## the gas-phase dissociation BBr2⁺ → BBr⁺ + Br
ωB97M-V//ωB97X-D3(BJ) results
remark: not checked against measurements
energy change on dissociation at 0 K: 5.30 eV

## titanium at the coincidence-lattice interface between the (111) face of Cu and the (0001) face of Ru, one impurity atom per 0.72 nm², near-coincidence match of 13:12 surface cells, in-plane rotation 16.1°, misfit accommodated by straining the ruthenium -2.7% and -2.7%
RPBE results
remark: the same calculation in r2SCAN missed its lab check; an idealized interface, with no sites tried inside the Ru; the conductor would break within itself first
Rice-Wang change in work of separation per solute atom, solute on the Ru fracture surface (negative if embrittling): 0.26 eV

## isolated neutral Xe–Re diatomic system, lowest-lying state found, unrestricted orbitals
scalar-relativistic r²SCAN results
net number of unpaired spins at a separation of 1.5 Å: 3
net number of unpaired spins at a separation of 1.6 Å: 3
net number of unpaired spins at a separation of 1.8 Å: 3
net number of unpaired spins at a separation of 2 Å: 3
net number of unpaired spins at a separation of 2.2 Å: 5
net number of unpaired spins at a separation of 2.4 Å: 5

## dried non-crystalline SiO2 with strained, surface-exposed Si and free OH at an areal density of 1.4 nm⁻², N atom (bonded to 2 C and Hf; one of 2 alike) of intact adsorbed Hf(NEtMe)4, surface concentration Γ = 0.69 nm⁻²
r²SCAN on r²SCAN+rVV10 geometries results
remark: one small patch, and a learned potential made the glass; the surface is metastable, as it has a lower form; at best metastable, as a reacted form is lower
N Bader charge (ground state): -1.28 e
net Bader charge of the core-ionized nitrogen atom, core-hole charge included: -1.20 e
core-hole-induced increase in the adsorbate's Bader electron count (overestimates CT): 0.10
peak-to-peak variation of the initial-state nitrogen 1s shift among like atoms: 0.12 eV

## surface reaction CHNC_ads → HCN_ads + C_ads over Mo(111)
harmonic transition-state theory on RPBE//rev-vdW-DF2 results
200 °C forward rate constant, log10(k/s⁻¹): 2.2
300 °C forward rate constant, log10(k/s⁻¹): 4.1
400 °C forward rate constant, log10(k/s⁻¹): 5.4
log10(k_rev/s⁻¹) at 300 °C, per site at unit coverages: 0.4

## aqueous cleavage of the Ge-Si bond of Ge(OSiH3)2(SiH3)-SiH3 (a cluster model of SiGe under its native oxide) by HF, microsolvated by 3 extra waters, 1 mol/L etchant, associative route
ωB97M-V/C-PCM//B3LYP-D4 results
remark: this method missed its lab check; the change with temperature is unreliable; ωB97M-V's barriers for Ge and SiGe are far above those from measured etch rates
decadic logarithm of the Eyring–Polanyi rate per bond in s⁻¹ at 80 °C with etchant at 1 mol dm⁻³: -13.9

## aqueous C6H5O2⁻, singlet, protonated at phenolic O; ligand, in any protonation state: catecholate
ωB97M-V/SMD//B3LYP-D4 with no outer waters results
net atomic charge of the most negative donor atom from IAO population analysis: -0.86 e
partial charge on the most positive H atom from intrinsic atomic orbital analysis: 0.395 e

## B:AlN (layered hexagonal, held planar, 8.33 cat.% B, full dopant columns along [0001]), σ = 0, Al44B4N48 supercell
r²SCAN+rVV10 results
remark: not checked against measurements
cell parameter a: 3.218 Å
lattice parameter c: 4.197 Å

## adlayer of acac on Al-terminated RuAl(100), 1.61 nm² cell, acac: acetylacetonate
rev-vdW-DF2 results
φ (coverage 0.6 nm⁻²): 3.80 eV
mean Bader charge per adsorbate at 0.6 per nm²: -2.34 e
φ (coverage 2.5 nm⁻²): 2.97 eV
mean Bader charge per adsorbate at 2.5 per nm²: -1.40 e
φ (coverage 3.1 nm⁻²): 2.82 eV
mean Bader charge per adsorbate at 3.1 per nm²: -1.36 e

## low-density a-InGaZnO4 model with ρ = 5.24 g·cm⁻³, O atom (bonded to 2 In and 2 Zn; 3.58 Å from the defect) at an O vacancy holding two H (charge +2; as one H on metal and a hydroxyl; the missing O was bonded to 1 In, 1 Ga and 1 Zn; nearest metals Ga at 1.6 Å, Zn at 2.0 Å, Zn at 3.0 Å, In at 3.0 Å and In at 3.6 Å)
HSE06 on r²SCAN geometries results
remark: such values missed their lab check; a learned potential made the glass; the sign means little, as η is near 1
electric quadrupole coupling constant C_Q of the O-17 nucleus: 2.98 MHz

## adsorbed CH3C(CH2)NCH on Si-terminated CoSi2(111)
RPBE//rev-vdW-DF2 results
remark: the same calculation in rev-vdW-DF2 missed its lab check
formation energy referenced to gas-phase CH4, NH3 and H2: 5.70 eV

## clean tungsten (110) surface, reaction AlMe2(OiPr) → AlC4H10O* + CH3* (AlMe2(OiPr) = isopropoxodimethylaluminium), in-plane cell area 1.13 nm²
RPBE//r²SCAN+rVV10 results
remark: not checked against measurements
energy of the adsorbed products relative to the separated reactants, with surface annealing: -1.36 eV

## the gas-phase dissociation SnOCl → SnO + Cl
CCSD(T)//ωB97X-D3(BJ) results
remark: not checked against measurements
bond strength (BDE, 0 K): 1.67 eV

## amorphous In-Ga-Zn oxide (In:Ga:Zn = 2:1:3), Ga atom (bonded to 4 O; 3.68 Å from the defect) at interstitial H (charge -1; as a hydroxyl; nearest metals Zn at 2.4 Å, Zn at 2.6 Å, In at 2.7 Å, In at 2.7 Å and Zn at 2.8 Å)
DFT (r2SCAN) results
remark: such values missed their lab check; a learned potential made the glass; it may ionize in a larger cell; metals trap two of the electrons, and in HSE06 such forms are almost never as stable as charge +1; includes a lasting rearrangement of the glass
NQCC C_Q for Ga-71: 20.5 MHz
asymmetry parameter of the nuclear quadrupole interaction: 0.26

## gas-phase dissociative ionization e⁻ + Hdmamp → CH3C(CH2)(CH3)OH⁺ (rearranged) + NMe2 + 2 e⁻, parent molecule: 1-dimethylamino-2-methyl-2-propanol
PBE0-D3(BJ)//ωB97X-D3(BJ) results
minimum energy thermochemically required for the reaction at 0 K: 9.00 eV

## Sn on N's site in free-standing monolayer h-BN
hybrid DFT (HSE06) results
remark: depends on the cell's size; a lower bound, as the guest's own compounds aren't counted; not checked against measurements
neutral-state formation energy at B-rich chemical potentials, with alpha-phase tin as the Sn source: 5.95 eV
neutral-state formation energy at N-rich chemical potentials, with alpha-phase tin as the Sn source: 8.62 eV